Computed values

Formula & Space group & System & Method & Result & measured \\
\hline
WAg & #67 & - & PET-OMat-S (machine-learned potential) & cell volume per atom 16.9 Å3/atom & - \\
B1 indium(III) nitride & - & fixed ZrN cell & MACE-MPA-0 (machine-learned potential) & bulk modulus B 240 GPa & InN (rock-salt, Fm-3m): bulk modulus = 163 GPa (high-pressure phase, zero-pressure value, energy-dispersive XRD) \\